Simulation summary

rutile TiO2, Pd on the Ti site, net spin 1 μB at charge -1 and 2 μB at charge -2; HISS (remark: depends on the cell's size; from an extrapolated curve; such barriers missed their lab check, and real ones can be far lower); classical capture barrier from the configuration-coordinate curves (electron capture at charge -1) 0.03 eV
α-cristobalite SiO2(101) surface with 4.9 single silanol groups per nm², O atom (in C5H15N2O3Sn; bonded to C and O) of the adsorbed product of the step O-SnMe(NMe2)2* + O3 → O-Sn(NMe2)2(OOOMe)* (earlier: SnMe(NMe2)3 binds at O-H and loses NMe2 as HNMe2), coverage 0.61 per nm²; r²SCAN+rVV10 (remark: the product may have lower forms); bond length O-C 1.43 Å; bond length O-O 1.43 Å; height above the adsorbate-free surface's top heavy atom 1.7 Å